Simulation summary

## gas-phase dissociative ionization e⁻ + GeMe2I2 → GeMeI2⁺ + CH3 + 2 e⁻
r²SCAN-D4//ωB97X-D3(BJ) results
remark: not checked against measurements
minimum energy thermochemically required for the reaction at 0 K: 10.14 eV

## non-crystalline SiBCN with 8 atom % H (represented by Si28B24N54C8H10), one N2 molecule, bottleneck in one amorphous cell, ringed by 8 Si, 3 B and 11 N atoms, centred 1.91 Å from the closest atom of the unperturbed matrix, shortest contact d(N–H) = 2.21 Å
r²SCAN+rVV10 results
remark: not checked against measurements; the glass is a bond-switching model; for the intact gas, which may also react with the glass; counted from a lower form of the glass
energy barrier for diffusion along the easiest path through the glass (highest point minus lowest-energy site): 1.51 eV

## HfO2:Al (Pca2₁, 6.25% cation-site substitution, 1.56% of O sites vacant for charge balance), (001) layer under equibiaxial strain of -1%, one Hf30Al2O63 special quasi-random cell, domain-wall-free switching with interchange of spacer and polar sublayers
HSE06 on r²SCAN+rVV10 geometries results
computed VBM–CBM gap (at the transition state): 5.57 eV

## Nb4N5 in I4/m, r2SCAN structure
DFT (PBEsol) results
Sharvin conductance per unit area through the (001) plane: 0.771 ×10¹⁵ S/m²
Sharvin conductance per unit area through the (100) plane: 0.279 ×10¹⁵ S/m²
Sharvin conductance per unit area through the (110) plane: 0.295 ×10¹⁵ S/m²
Sharvin conductance per unit area through the (101) plane: 0.705 ×10¹⁵ S/m²
Sharvin conductance per unit area through the (111) plane: 0.657 ×10¹⁵ S/m²

## aniline adsorbed on bare β-Si3N4(0001), coverage 0.67 per nm², intact
r²SCAN+rVV10 results
remark: the surface is metastable, as it has a lower form
net QTAIM charge of the adsorbate: -0.65 e
change in vacuum level on adsorption: -1.13 eV

## antipolar orthorhombic (Pbca) ZrO2 with Y on 3.12% of the cation sites, Ga on 3.12% of the cation sites and compensating vacancies on 1.56% of the O sites, stress-free, one quasi-random Zr30YGaO63 cell
HSE06 on r²SCAN+rVV10 geometries results
remark: not checked against measurements
E_HOMO − E_HOMO(polar Pca2_1 phase), anion-aligned: -0.16 eV
E_CBM − E_CBM(polar Pca21 phase), aligned at the anions: 0.05 eV

## Ir(111) surface with a 1/4 ML (2×2) oxygen overlayer in fcc hollow sites, F atom (bonded to C, and to Ir of the surface) of intact adsorbed hexafluorobutadiene, θ = 0.98 nm⁻²
r²SCAN+rVV10 results
remark: at best metastable, as a reacted form is lower; a bond of the surface opens
length of the F–C bond: 1.47 angstrom
distance from adsorbate F to the bonded surface Ir atom: 2.33 angstrom
height h above the top non-H atom of the adsorbate-free slab: 1.0 angstrom

## zincblende Si0.5Ge0.5 in F-43m, Fe interstitial, ordered alloy, lowest-energy configuration for each charge state
DFT (r2SCAN) results
remark: not checked against measurements
donor level (1+/0) above Ev: 0.13 eV
dε(+1/0)/dP, referenced to the VBM: -24 meV/GPa
d(EC − ET)/dp, +1/0 level: 6 meV/GPa

## Cl substituting for Si at the coincidence interface of tetragonal MoSi2(110) with β-Si3N4(0001), one solute atom per 0.53 nm², with Si3N4 strained 3.1% and 2.8% to fit a 3:1 surface-cell match at 29.9° rotation
DFT (PBEsol) results
remark: not checked against measurements; an idealized interface, with no sites tried inside the Si3N4
energy change on moving the solute from a substitutional site in bulk MoSi2 to the most stable segregation site: -2.86 eV

## bcc Mo Σ3 (111)[1-10] symmetric tilt GB with W at the boundary, dopant on Mo site, 5.82 dopant atoms/nm²
LAK + Landauer transport results
remark: the same calculation in r2SCAN missed its lab check on pure metals' clean boundaries; the solute hardly binds there; the solute's site lies off the boundary plane; may not be converged
solute contribution to the specific grain boundary resistance: 0.047 fΩ m²
RA: 0.854 fΩ m²
average probability of electron reflection: 49.8 %
G/A (Landauer): 0.5836 ×10¹⁵ S/m²

## pair of neutral Sr and Au atoms in vacuum, lowest electronic state found, relative to the separated-atom limit
scalar-relativistic r²SCAN results
remark: not checked against measurements
pair potential V(r) at r = 1.4 Å: 41.86 eV
pair potential V(r) at r = 1.5 Å: 26.98 eV
pair potential V(r) at r = 1.6 Å: 17.20 eV
pair potential V(r) at r = 1.8 Å: 6.188 eV
pair potential V(r) at r = 2 Å: 1.124 eV
pair potential V(r) at r = 2.2 Å: -1.281 eV

## Mg on In's site with added H near the interface of amorphous HfO2 on amorphous In2O3, 3.0 Å into the amorphous In2O3 from interface 1
hybrid DFT (HSE06) results
remark: one site in one model; this method missed its lab check
isotropic hyperfine coupling constant A_iso of the 17O nucleus with the most spin density, charge state +1: -45.4 MHz

## Si-rich hydrogenated amorphous silicon nitride (a-SiN:H, 13 at.% H, Si52N56H16 supercell), reaction Si-Si + HF → Si-F + H-Si of one molecule with one Si-Si bond, at one 2.44 Å bond picked for a low product, with the attacked Si bonded to 3 N and 1 Si, and the leaving Si to 3 N and 1 Si at angles of 90°, 114° and 119° to the bond, in the product
r²SCAN+rVV10 results
remark: the glass is a bond-switching model
q_Bader(attacked Si): 3.14 e
Bader charge on the leaving Si atom: 2.98 e
QTAIM charge of the molecule's F atom: -0.88 e
q_Bader(transferred H): -0.68 e

## dissociative electron ionisation of an isolated RhOCl2 molecule into RhOCl⁺, atomic chlorine and 2 outgoing electrons
B2GP-PLYP-D3(BJ)//ωB97X-D3(BJ) results
remark: not checked against measurements; a ground state's spin is unsure; spin-contaminated
minimum energy thermochemically required for the reaction at 0 K: 13.18 eV

## bare Cu(111), reaction Hf(NMe2)4 → Hf(NMe2)3* + NMe2* (Hf(NMe2)4 = tetrakis(dimethylamido)hafnium) at a full inhibitor layer of benzotriazole (bound by benzotriazole → C6H4N3* + ½ H2; 4.7 per nm²), 1.48 nm² cell, gas at 10 Pa
transition-state theory on r²SCAN+rVV10 results
remark: not checked against measurements; a surface atom is drawn up, over an unknown barrier; from a constrained structure, not a true saddle; the final products' energy is unknown; with estimated vibrations
log₁₀ of the net reaction rate per surface site (s⁻¹) at 150 °C, side reactions ignored: -42.8
log₁₀ of the net reaction rate per surface site (s⁻¹) at 250 °C, side reactions ignored: -35.7
log₁₀ of the net reaction rate per surface site (s⁻¹) at 350 °C, side reactions ignored: -30.8

## tetragonal CuAl2 in I4/mcm, free-standing 0.5 nm thick (100) film, 5-layer slab, Al-terminated on both sides, outermost Al–Al interlayer spacing 1.09 Å before relaxation
DFT (r2SCAN) results
remark: not checked against measurements
E − E_bulk per atom (0 K, μ of excess atoms set to that of metallic Al): 0.488 eV/atom
nominal-area surface energy γ (0 K, excess atoms at the chemical potential of bulk Al metal): 1.36 J/m2

## amorphous In-Ga-Zn oxide (In:Ga:Zn = 10:1:1), O atom (bonded to 4 In; 2.74 Å from the defect) at an O vacancy (charge 0; the missing O was bonded to 3 In; nearest metals In at 2.0 Å, In at 2.1 Å, In at 2.3 Å, In at 2.9 Å and Zn at 3.2 Å)
LAK on r²SCAN geometries results
remark: such values missed their lab check; a learned potential made the glass; it may ionize in a larger cell
electric quadrupole coupling constant C_Q of the O-17 nucleus: 3.88 MHz

## InGaZnO4 (amorphous, low density, 5.53 g/cm³), O atom (bonded to 1 Ga and 2 Zn; 3.29 Å from the defect) at an O vacancy holding two H (charge 0; as two H on metals; the missing O was bonded to 1 Ga and 2 Zn; nearest metals Zn at 1.7 Å, Ga at 2.2 Å, Zn at 2.6 Å, Zn at 3.3 Å and Ga at 3.7 Å)
DFT (r2SCAN) results
remark: not checked against measurements; a learned potential made the glass; includes a lasting rearrangement of the glass; with the core hole its sign may differ
initial-state oxygen 1s core-electron binding energy minus its mean value in the film without defects: 0.04 eV
initial-state O 1s core-level shift (CLS) from the same atom's binding energy in the pristine structure: 0.36 eV

## the gas-phase reaction LaCp2Ph → LaCp2 + Ph
a collision-limit estimate on CCSD(T)//PBE0-D3(BJ) results
remark: not checked against measurements; a large T1 diagnostic
log10 of an upper bound on the high-pressure rate constant in s⁻¹ at 200 °C: -18.8
log10 of an upper bound on the high-pressure rate constant in s⁻¹ at 300 °C: -12.3
log10 of an upper bound on the high-pressure rate constant in s⁻¹ at 400 °C: -7.7

## gas-phase dissociative ionization e⁻ + Al(NEt2) → Al + NEt2⁺ (rearranged) + 2 e⁻
r²SCAN-D4//ωB97X-D3(BJ) results
remark: not checked against measurements
minimum energy thermochemically required for the reaction at 0 K: 8.74 eV

## tetragonal (P42/nmc) Hf0.5Zr0.5O2 with Ce on 6.25% of the cation sites, clamped to the polar phase's (001) plane at 0% biaxial strain, in its own lowest orientation, one quasi-random Hf15Zr15Ce2O64 cell
r²SCAN+rVV10 results
cell volume normalised by the number of cation sites: 33.95 Å³
σ∥ (mean in-plane stress, tensile positive): 1.1 GPa

## AuCu3-type YTl3 in Pm-3m, r2SCAN structure
r²SCAN + SOC + Boltzmann transport with a constant mean free path results
remark: the same calculation in r2SCAN missed its lab check; the mean Hall coefficient's sign depends on the scattering that is assumed
weak-field ordinary Hall coefficient at 295 K: 1.07 ×10⁻¹⁰ m³/C

## TaAs in I41md, free-standing 1.01 nm diameter [100] nanowire, 16 atoms per repeat, as Ta8As8
PBEsol on rescaled r²SCAN geometries results
remark: not checked against measurements; partly reconstructed from the ideal cut
energy per atom relative to the bulk crystal at 0 K: 0.835 eV/atom
excess energy per unit nominal surface area at 0 K: 1.97 J/m2

## P42/nmc tetragonal Hf0.5Zr0.5O2, Cr on 18.8% of cation sites, compensating O vacancies on 4.69% of O sites, unstressed, disorder represented by a single Hf13Zr13Cr6O61 quasirandom cell
hybrid DFT (HSE06) results
remark: not checked against measurements; the tetragonal cell is distorted, and is tetragonal only on average
computed VBM–CBM gap (counting any defect levels): 3.35 eV

## a Si dangling bond (backed by two Si and one O) near the interface of HfSiO4 on Si(001), 0.6 Å into the Si from interface 2, the lower (001) face of Si against HfSiO4, total charge 0, reaction: Si• + HF → Si-F + H
DFT (r2SCAN) results
remark: one path at one site in one model; the released atom ends up bonded, not free; only H's modes are counted, with one too many at the saddle; not checked against measurements
zero-point energy of the transition state minus that of the reactant state, with hydrogen: -0.133 eV
zero-point correction to the forward migration or reaction barrier for ²H: -0.094 eV
ZPVE correction to the reverse reaction barrier with H: -0.019 eV
change in reverse barrier height due to zero-point energy, D case: -0.014 eV
ZPE correction to ΔE_rxn with ordinary hydrogen (protium): -0.113 eV
reaction ZPE change, products minus reactants, with D: -0.080 eV

## amorphous In2O3, O atom (bonded to 4 In; 3.54 Å from the defect) at interstitial H (charge -1; as a hydroxyl; nearest metals In at 2.7 Å, In at 2.7 Å, In at 2.8 Å, In at 3.0 Å and In at 3.1 Å)
HSE06 on r²SCAN geometries results
remark: such values missed their lab check; a learned potential made the glass; it may ionize in a larger cell; metals trap two of the electrons, and in HSE06 such forms are almost never as stable as charge +1
electric quadrupole coupling constant C_Q of the O-17 nucleus: 2.38 MHz

## gas-phase ion-pair formation e⁻ + MoO2Cl2(py) → MoO2Cl2⁻ + pyridine⁺ + e⁻, py: pyridine
PBE0-D3(BJ)//ωB97X-D3(BJ) results
remark: not checked against measurements
minimum energy thermochemically required for the reaction at 0 K: 7.13 eV

## reaction Co(iPr-amd)* → Co(CH3CH(CH3)NC(CH3)NC(CH3)CH3)* + H* on Co/Si-terminated CoSi(100), iPr-amd: N,N'-diisopropylacetamidinate
rev-vdW-DF2 results
remark: this method puts whole depositions too far uphill
reaction energy relative to isolated adsorbed species, without coadsorbate interactions: 0.18 eV

## a free-standing (010) film of 7 cation layers cut from brookite (Pbca) TiO2, indexed on a 9.2 × 5.4 × 5.1 Å cell, bare
r²SCAN+rVV10 results
remark: not checked against measurements
mean bond length of surface oxygen with 2 cation neighbours: 1.83 angstrom
average net atomic charge (Bader) of surface oxygen with 2 cation neighbors: -1.08 e
mean bond length of surface oxygen with 3 cation neighbours: 1.94 angstrom
average net atomic charge (Bader) of surface oxygen with 3 cation neighbors: -1.17 e

## rhombohedral Ni2AuSn4 in R-3m, r2SCAN-optimized geometry
r²SCAN + SOC + Boltzmann transport with a constant relaxation time results
remark: the same calculation in r2SCAN missed its lab check on Hall coefficients for a constant mean free path; the mean Hall coefficient's sign depends on the scattering that is assumed; so anisotropic that a polycrystal's value can lie far from the mean
ordinary low-field Hall coefficient RH for B ∥ a at 295 K (negative for electrons): 1.39 ×10⁻¹⁰ m³/C
initial slope dρ_H/dB of the ordinary Hall resistivity at 295 K for B ∥ c (negative if electron-like): 0.945 ×10⁻¹⁰ m³/C
295 K ordinary Hall coeff. (low field, avg. over directions, − for electrons, + for holes): 1.24 ×10⁻¹⁰ m³/C

## amorphous In-Ga-Zn oxide (In:Ga:Zn = 2:1:1), In atom (bonded to 5 O; 3.45 Å from the defect) at interstitial H (charge -1; as H on metal; nearest metals In at 1.8 Å, Ga at 2.4 Å, In at 2.6 Å, In at 3.2 Å and Zn at 3.4 Å)
DFT (r2SCAN) results
remark: such values missed their lab check, which had only other elements; a learned potential made the glass; usually not the lowest form at this charge; includes a lasting rearrangement of the glass
¹¹⁵In C_Q: -139 MHz
quadrupolar asymmetry parameter ηQ: 0.48

## the gas-phase reaction Ru(hfac)3 + H2O → Ru(OH)(hfac)2 + Hhfac, hfac: hexafluoroacetylacetonato
ωB97M-V//PBE0-D3(BJ) results
remark: not checked against measurements
ΔH_rxn at 298 K: 153.5 kJ mol⁻¹
free energy change ΔG for the reaction at 298 K, 1 bar: 135 kJ mol⁻¹
free energy change ΔG for the reaction at 500 K, 1 bar: 120 kJ mol⁻¹
free energy change ΔG for the reaction at 700 K, 1 bar: 106 kJ mol⁻¹